First-principles data

rev-vdW-DF2 run on the reaction COH* → CO* + H* on Al-terminated γ-TiAl(110) (remark: not checked against measurements) finished: energy of reaction with all species adsorbed separately = -0.92 eV
PBEsol at r2SCAN's lattice run on hexagonal La2O3, hydrogen interstitial defect (H(i)), charge +1, Cs symmetry, local vibrational mode: the 3rd highest of 3, a bend or wag of H across its bond to O (remark: its lab check passed, but had no case like this; the structure may be metastable in r2SCAN; may lie within the host's longitudinal optical band) finished: mode frequency (harmonic) = 638 cm^-1
optB88-vdW//rev-vdW-DF2 run on the reaction CH3C(O)2CHC(CH)O* + O* → CH3C(O)2CHC(C)O* + OH* on Mo(110) (remark: the same calculation in rev-vdW-DF2 missed its lab check) finished: transition-state energy relative to the separately adsorbed reactants = 1.45 eV
r2SCAN+rVV10 run on 10-cation-layer free-standing (100) slab of α-PbO2-structured SnO2 (Pbcn), bare slab, Miller indices for a 4.7 × 5.7 × 5.2 Å cell (remark: not checked against measurements) finished: average bond length d_avg in cation layer 1 from the surface (mean of both sides of the slab) = 2.023 angstrom, average bond length d_avg in cation layer 2 from the surface (mean of both sides of the slab) = 2.060 angstrom, average bond length d_avg in cation layer 3 from the surface (mean of both sides of the slab) = 2.065 angstrom, average bond length d_avg in cation layer 4 from the surface (mean of both sides of the slab) = 2.065 angstrom, average bond length d_avg in cation layer 5 from the surface (mean of both sides of the slab) = 2.065 angstrom
PBEsol ΔSCF on r2SCAN+rVV10 geometries run on clean Rh(111), C atom (in CH3Zn; bonded to 3 H and Zn) of reacted ZnMe2 (split into CH3Zn (on Rh) and CH3 (on Rh)), adsorbate coverage of 1.01 per nm² (remark: not checked against measurements; other products may be lower; a charge-transfer final state, so the main line may lie higher) finished: core-level C 1s binding-energy shift (relative to C bonded to 3 H and Zn in gaseous ZnMe2, after adding the adsorbate-free surface's work function) = -1.51 eV
DD-RSH-CAM run on 2H-WS2 (P63/mmc), substitutional sodium on the tungsten site (Na(W)) finished: r_min(Na–S), charge state q = 0 = 2.53 angstrom, Na dopant offset from the lattice site at q = 0 = 0.04 angstrom, r_min(Na–S), charge state q = -1 = 2.53 angstrom, Na dopant offset from the lattice site at q = -1 = 0.01 angstrom
rev-vdW-DF2//r2SCAN+rVV10 run on β-Si3N4(0001) with 6.0 OH/nm² and 6.0 NH/nm², reaction O-H* + Mo(MeCp)(CO)2(NO) → O-Mo(CO)2(NO)* + MeCpH (Mo(MeCp)(CO)2(NO) = dicarbonyl(methylcyclopentadienyl)(nitrosyl)molybdenum), in-plane cell area 1.50 nm² (remark: r2SCAN+rVV10 missed its lab check on barriers; a higher saddle may lie on the way; an unconfirmed saddle; the slab has a lower form) finished: energy barrier with respect to the adsorbed state = 1.57 eV, transition-state level, with the zero of energy at the separated reactants = 0.92 eV
ωB97M-V//ωB97X-D3(BJ) run on the gas-phase dissociation ZrMeF3⁻ → ZrMeF2⁻ + F (remark: not checked against measurements) finished: dissociation energy (T = 0 K) = 6.40 eV
harmonic transition-state theory on r2SCAN+rVV10//rev-vdW-DF2 run on surface step Al(C2H5)3F* + IrF5* → Al(C2H5)2F* + Ir(C2H5)F5* on the Al/Ir-terminated (110) face of IrAl (remark: the same calculation in rev-vdW-DF2 missed its lab check on barriers; a bond is so stretched that an adsorbate may be little more than its pieces; a lower path, on which other bonds change too, may exist; a lower minimum lies just before the saddle; only an estimate, as no saddle converged; further bonds break past the saddle) finished: log10 of the forward rate constant in s⁻¹ at 200 °C, per site at unit coverages = -8.9, log10 of the forward rate constant in s⁻¹ at 300 °C, per site at unit coverages = -4.9, log10 of the forward rate constant in s⁻¹ at 400 °C, per site at unit coverages = -2.0
r2SCAN+rVV10 run on 1,3-dimethylimidazol-2-ylidene adsorbed on Ru(0001), with a quarter layer of O in hcp hollows (2×2), coverage 0.99 per nm², intact (remark: a bond of the surface opens) finished: E_def(surface) = 3.85 eV, E(adsorbate in adsorbed geometry) − E(relaxed free adsorbate) = 2.33 eV, interaction energy between the deformed adsorbate and the deformed surface = -9.01 eV, non-local van der Waals contribution to the adsorption energy = -0.83 eV
transition-state theory with Eckart tunneling on r2SCAN-D4//ωB97X-D3(BJ) run on homogeneous gas reaction in which SiHCl3 and SiH2I2 swap ligands to yield SiCl3I and SiH3I (remark: not checked against measurements) finished: log10(k_∞/cm³ molecule⁻¹ s⁻¹) at 100 °C = -40.6, log10(k_∞/cm³ molecule⁻¹ s⁻¹) at 200 °C = -35.2, log10(k_∞/cm³ molecule⁻¹ s⁻¹) at 300 °C = -31.6, log10(k_∞/cm³ molecule⁻¹ s⁻¹) at 400 °C = -29.0
transition-state theory on ωB97M-V//r2SCAN+rVV10 run on amorphous HfO2 with 6.7 F per nm², ligand transfer F* + TiCl4 → Cl* + TiFCl3, which hands Cl to a top Hf atom (originally bonded to 5 F and 1 O), 1.19 nm² cell (remark: r2SCAN+rVV10 missed its lab check on barriers; a higher saddle may lie on the way; a lower path may exist; a more strongly bound state lies off this path; much of the barrier may be the way back from a partly reacted state; one patch of a glass that a learned potential made; the barrier may be largely the molecule's release from another site; the products lie above the transition state; the surface is metastable, as it has a lower form) finished: log10 of the surface reaction rate constant in s⁻¹ at 150 °C, from the adsorbed state = 3.3, log10 of the surface reaction rate constant in s⁻¹ at 250 °C, from the adsorbed state = 5.2, log10 of the surface reaction rate constant in s⁻¹ at 350 °C, from the adsorbed state = 6.5
BEEF-vdW on rev-vdW-DF2 geometries run on clean TiN(100) surface, ordered monolayer of the thiol C8H18S (R-SH → RS* + ½ H2, R = octyl) (remark: not checked against measurements; a small difference, which magnifies errors) finished: reaction energy per additional molecule as coverage goes from 3.20 to 3.74 nm⁻² (negative if favourable) = -1.4 eV, reaction energy per additional molecule as coverage goes from 3.74 to 4.48 nm⁻² (negative if favourable) = -1.1 eV
RPBE//rev-vdW-DF2 run on reaction Al(CH3CH(CH2)CH3)3* → Al(CH3CH(CH2)CH3)2* + CH3CH(CH2)CH3* on Al-terminated θ-CuAl2(001) (remark: no saddle, as the path falls straight to the products; the reactant is unbound in this method, so this means little) finished: ΔE_max of the proposed path vs. adsorbed reactant = 0.31 eV
RPBE//rev-vdW-DF2 run on CH3N(CH)CH2CN(CH)CH3 adsorbed on the Al/Co-terminated CoAl(110) surface (remark: the same calculation in rev-vdW-DF2 missed its lab check) finished: formation energy relative to CH4(g), NH3(g) and H2(g) = 9.46 eV
rev-vdW-DF2 run on V4Al23 (P63/mmc) finished: ω_max (no LO–TO splitting) = 411 cm^-1, zero-point energy = 0.044 eV atom⁻¹, lattice vibrational entropy at T = 298 K per mol of formula units = 671.1 J/(mol K)
hybrid DFT (HSE06) run on near-interface N_O with added H in a-SiO2/a-InGaZnO4 (model 2), 1.5 Å into the a-InGaZnO4 from interface 1 (remark: one site in one model; the passivant doesn't stay bonded at the defect; a nearby site is lower; a lower state of another sort isn't counted; includes a wider rearrangement of the stack; an unsure charge correction; its depth differs with its charge; not checked against measurements) finished: reaction energy of passivation with H2 as the atomic reservoir, E_F at midgap of amorphous InGaZnO4 (negative if exothermic) = -2.34 eV
DLPNO-CCSD(T)/CBS//B3LYP-D4 plus ωB97M-V/SMD solvation with no outer waters and a literature proton hydration energy run on acid ionization [NbOF(OH)2(H2O)2](aq) ⇌ H⁺(aq) + [NbOF(OH)3(H2O)]⁻(aq) (remark: the same calculation in ωB97M-V/SMD missed its lab check; the method's mean absolute error on like measurements is 4.4 log units) finished: ionisation constant pKa at 25 °C = 7.1
RPBE on r2SCAN geometries run on Ta2N (P-31m), aluminum impurity atoms dissolved, rich limits from the elemental reference phases or the onset of spontaneous vacancy formation, neglecting secondary compound phases (remark: not checked against measurements) finished: equilibrium activation energy for diffusion by the interstitial mechanism, relative to its most stable site (Ta-rich limit) = 6.34 eV, equilibrium activation energy for diffusion by the interstitial mechanism, relative to its most stable site (N-rich limit) = 7.52 eV
r2SCAN+rVV10 run on HfSiO4 in non-crystalline form, one H2O molecule, guest in the most stable position of one cell, its centre 2.5 Å from the nearest atom of the empty glass, nearest guest–host pair H–O at 1.63 Å (remark: not checked against measurements; a learned potential made the glass; for the intact gas, which may also react with the glass) finished: solution energy E_sol (gas-phase reference, negative = bound) = -1.27 eV, E_sol(with ZPE) − E_sol(without ZPE) = 0.11 eV
PBE0-D3(BJ)//ωB97X-D3(BJ) run on the gas-phase dissociative electron attachment e⁻ + GeH3(NEtMe) → GeH3⁻ + NEtMe (remark: not checked against measurements) finished: thermochemical threshold at 0 K = 1.26 eV
r2SCAN ΔSCF on r2SCAN+rVV10 geometries run on clean MgO(100), N atom (bonded to 2 C and Hf, and to Mg of the surface; N-C 1.46 Å, N-Hf 2.15 Å, N-surface Mg 2.29 Å; one of 2 alike) of intact adsorbed Hf(NMe2)4, adsorbate coverage of 0.71 per nm² (remark: its lab check passed, but had no case like this) finished: N 1s binding energy (referenced to the vacuum level of the adsorbate-free surface, calibrated to one measured line) = 402.37 eV
RPBE//rev-vdW-DF2 run on surface reaction CH3N(CH3)CH2CHN(CH3)CH3_ads → CH3N(CH3)CH2CN(CH3)CH3_ads + H_ads on single-crystal Ni(111) finished: activation energy from the adsorbed reactant = 0.58 eV
RPBE//r2SCAN+rVV10 run on initially bare AlN(10-10), after replacing 1.1 N per nm² by 3 Br each, 0.93 nm² cell finished: surface-modification-induced change in vacuum level relative to the electrostatic potential at the slab center = 0.97 eV
LAK on r2SCAN geometries run on am-InGaZnO4, O atom (bonded to 1 In and 3 Ga; 2.81 Å from the defect) at an O vacancy (charge 0; the missing O was bonded to 1 In, 1 Ga and 1 Zn; nearest metals Ga at 1.8 Å, In at 2.1 Å, Zn at 2.4 Å, Ga at 2.8 Å and Ga at 3.2 Å) (remark: such values missed their lab check; a learned potential made the glass; it may ionize in a larger cell) finished: ¹⁷O QCC (C_Q) = 2.72 MHz
r2SCAN-D4/SMD//B3LYP-D4 run on Si–O bond-breaking reaction of the SiO2 model cluster Si(OH)3-OSi(OH)3 with HF and H3PO4 in water, associative reaction path, 1 M etchant as a preformed complex, 3 added explicit waters (remark: this method missed its lab check) finished: effective activation Gibbs energy at 25 °C (maximum rise above the lowest preceding minimum, reactants included) = 47.2 kJ/mol, log10 of the Eyring rate constant per bond (s⁻¹) at 25 °C and 1 M preassociated etchant = 4.5
HSE06 (relaxed in HSE06) run on substitutional hydrogen on an oxygen site, H_O, in amorphous indium gallium zinc oxide (In:Ga:Zn = 10:1:1) (remark: a learned potential made the glass; not checked against measurements) finished: site-to-site standard deviation of the H incorporation energy into the vacancy from H2 gas, per H, q = 0 (empty) and q = +1 (filled), E_F at the CBM = 0.34 eV, site-to-site standard deviation of the H incorporation energy into the vacancy from H2 gas, per H, q = +2 (empty) and q = +1 (filled), E_F at the CBM = 0.35 eV
DFT (r2SCAN) run on an interstitial H2 molecule in amorphous In-Ga-Zn oxide (In:Ga:Zn = 1:4:1), Fermi level at the conduction band minimum, against H2 gas (remark: a learned potential made the glass; not checked against measurements) finished: site-to-site scatter (one standard deviation) of formation energies beside voids, with H2 remaining whole in charge state 0 = 0.09 eV
DD-RSH-CAM run on alpha-Ga2O3 (R-3c), Mn on Ga's site (remark: not converged with the cell's size; less sure for a partly filled d or f shell; the carriers may be the host's own; a charge may not be stable; the host's gap may be too wide; this method missed its lab check) finished: charge-state transition level (3+/2+) referenced to the VBM = 0.85 eV, charge-state transition level (3+/2+) under the CBM = 5.05 eV, charge-state transition level (2+/1+) referenced to the VBM = 1.09 eV, charge-state transition level (2+/1+) under the CBM = 4.82 eV
hybrid DFT (HSE06) run on Sc2MgGa2 (P4/mbm), crystal structure from r2SCAN finished: ⟨v_F⟩ = 4.85 ×10⁵ m/s
LAK on r2SCAN geometries run on InGaZnO4 (R3m) with Sb on 6.25% of the In sites (7.7×10²⁰ cm⁻³), crystal with Ga and Zn in separate layers, periodic array of neutral dopants, at the undoped r2SCAN lattice, no spin-orbit coupling (remark: not checked against measurements) finished: calculated mean energy of the Sb s level in the gap (above the valence band edge) = 1.62 eV, calculated bottom of the Sb s level in the gap (above the valence band edge) = 1.56 eV, calculated top of the Sb s level in the gap (above the valence band edge) = 1.66 eV, filling of the Sb s level in the gap = 100 %, share on Sb of the Sb s level in the gap = 32 %
DFT (r2SCAN) run on V2N (P-31m), hydrogen trapped by the vanadium vacancy, H coordinated by 5 V and 2 N finished: ħω_min of the three H normal modes (frozen host) = 91 meV, second-lowest of the three local vibrational mode energies of H (host atoms fixed) = 113 meV, highest vibrational mode energy ħω of H (host atoms fixed) = 166 meV